## Nb1 O4 S4 Ta5 in Pm
DFT-PBEsol results
remark: doubtful: the cell and its end members may not have kept one structure
alloy formation enthalpy from the Pm parent compounds Nb₃S₂O₂ and Ta₃S₂O₂: -3.230 meV/atom